Computed values

Al(CH$_3$)$_2$I adsorbate on D0₂₃-type ZrAl$_3$(110), Al termination by rev-vdW-DF2 (remark: some starts fell apart, so it may be short-lived) => zero-point energy change on adsorption 0.01 eV, net Bader charge on the adsorbate -0.99 e, work function change on adsorption (one adsorbate per 1.47 nm²) 0.12 eV, highest harmonic wavenumber of the adsorbate 3001 cm-1
cyclo[CH2CH2CH2CHCH] adsorbed on Mo/N-terminated β-Mo2N(001) by rev-vdW-DF2 => zero-point energy change on adsorption -0.04 eV, net Bader charge on the adsorbate -0.55 e, work function change on adsorption (one adsorbate per 1.08 nm²) -0.53 eV, highest harmonic wavenumber of the adsorbate 3020 cm-1